Calculated properties

Within MACE-MPA-0 (machine-learned potential), V₅MoFe₂ (space group I4/mmm, tetragonal) is found to have a bulk modulus of 222 GPa.
Within DFT-HSE06, a neutral Hf vacancy (site 6 of 8) in Hf8CN5 (space group Cm) (28-atom cell) is found to have a density of states within about 0.4 eV of the Fermi level of 0.304 states/eV per atom.
A Si substitutional on Bi (SiBi) in Na₂Li₂CaBi₂ (space group R-3m, rhombohedral) (substitution level 1/8) was studied in PET-OMAD-S (machine-learned potential), where its substitution energy equals 1.9 eV.
Within DFT-HSE06, chromium aluminum carbide (space group R-3m, rhombohedral) is found to have a density of states within about 0.4 eV of the Fermi level of 0.246 states/eV per atom, a spin polarisation near the Fermi level of 8.48 % and a largest spin moment on one atom of 2.751 μB.
Within PET-OMAD-S (machine-learned potential), Ba₂Pt₂Ga₂SnPbGe₂ (space group C2, monoclinic) is found to have a transverse speed of sound in a polycrystal of 1.838 km/s and an elastic Debye temperature of 214.1 K.
A neutral Sr monovacancy (VSr) in SrY₂Te₄ (space group P2/m, monoclinic) (28-site supercell) was studied in SCAN, where its calculated widest gap near the Fermi level equals 1.320 eV and its calculated gap between filled and empty levels equals 0.000 eV.
Within DFT-r2SCAN, the (11-20) surface of NaMgCuF6 (space group P312) (7.7 Å film) (remark: doubtful: the run may have ended in a false, metastable or unconverged electronic or spin state) is found to have a magnetic moment of 0.1 μB per atom.
A neutral K-on-In antisite defect (KIn) (site 2 of 2) in CsKIn₂I₄ (space group P2/m, monoclinic) (32-site supercell) was studied in DFT-HSE06, where its calculated widest gap near the Fermi level equals 3.080 eV and its calculated gap between filled and empty levels equals 3.080 eV.
Within DFT-HSE06, a sheet of PtS2 is found to have a calculated widest gap near the Fermi level of 2.734 eV and a calculated gap between filled and empty levels of 2.734 eV.
Within DFT-HSE06, the (0001) surface plane of Ni₂Sn₃ (space group R-3c, rhombohedral) (slab thickness = 10.9 Å) is found to have a calculated band gap of 0.0 eV.
Within PET-OMAD-S (machine-learned potential), the (11-20) surface of Ba2Au3 (space group R-3m) (11.9 Å film) is found to have a surface energy of 0.6 J/m².
Zr substituting for Sn in rock-salt SnTe (space group Fm-3m) (1 in 16) was studied in DFT-HSE06 (remark: doubtful: the moment doesn't fit the electron count, so bands are partly filled on this k-mesh), where its calculated widest gap near the Fermi level equals 0.429 eV, its calculated gap between filled and empty levels equals 0.000 eV, its net spin moment of the cell equals 1 μB and its largest spin moment on one atom equals 0.665 μB. As measured, undoped SnTe (NaCl type, Fm-3m) has a band gap of 0.18 eV (300 K).
A neutral Ti monovacancy (VTi) in WTi₂SnS₈ (space group C2/m, monoclinic) (vs. pure elements, 36 atoms/cell) was studied in PET-OMAD-S (machine-learned potential), where its formation energy equals 5.7 eV.
WMn2 (space group P63/mmc) was studied in DFT (LDA), where its density of states within about 0.4 eV of the Fermi level equals 1.278 states/eV per atom.
Rh₂PtSn (space group P4/mmm, tetragonal) was studied in r²SCAN+SOC, where its density of states within about 0.4 eV of the Fermi level equals 0.782 states/eV per atom.
Cs₂AlH₄F (space group P4/mmm, tetragonal) was studied in DFT-PBEsol, where its elastic constant C44 equals 17.49 GPa, its highest zone-centre vibration of the computed cell equals 1491 cm⁻¹, its energy of mixing from Cs2AlF5 and Cs2AlH5 in the P4/mmm structure equals 28.48 meV/atom, its Poisson's ratio (Hill average) equals 0.225, its longitudinal speed of sound in a polycrystal equals 3.495 km/s and its transverse speed of sound in a polycrystal equals 2.082 km/s.
Zn substituting for In in InSn2Br5 (space group Fmmm) (1 in 4) was studied in PET-OMat-S (machine-learned potential) (remark: doubtful: the cell's symmetry or starting geometry may have kept it from a lower structure), where its substitution energy equals 1.8 eV.
A Nb substitutional on Ta (NbTa) (12-fold site) in Ta₃B₄ (space group Immm, orthorhombic) (substitution level 1/15) was studied in DFT-HSE06, where its density of states within about 0.4 eV of the Fermi level equals 0.231 states/eV per atom.
Within rev-vdW-DF2, a nanosheet of PbZnO₂ (space group P4mm, tetragonal) (1 monolayer) (remark: doubtful) is found to have an ionization energy of 4.2 eV.
Within DFT-PBEsol, Au substituting for Ni in TiNiAg (space group I4mm) (1 in 9) is found to have a density of states within about 0.4 eV of the Fermi level of 0.535 states/eV per atom.
A film, in (001) orientation, of CaSn₂Te₃ (film thickness ~13 Å, {110}-oriented with respect to the parent cubic axes, S in place of the outermost Te) was studied in optB88-vdW, where its electron affinity equals 4.3 eV.
Within DFT-HSE06, an In substitutional on Si (InSi) (site 3 of 4) in Ir₃RhSi₄ (space group Pm, monoclinic) (substitution level 1/16) is found to have a density of states within about 0.4 eV of the Fermi level of 0.204 states/eV per atom.
The (100) surface plane of Ba₂Sc₂Sb₂P (space group I4/mmm, tetragonal) (slab thickness = 9.8 Å) was studied in DFT-r2SCAN, where its density of states within about 0.2 eV of the Fermi level equals 0.741 states/eV per atom.
Within HSEsol, Mg2Sc2Ir4B (space group I4/mmm) is found to have a density of states within about 0.4 eV of the Fermi level of 0.188 states/eV per atom.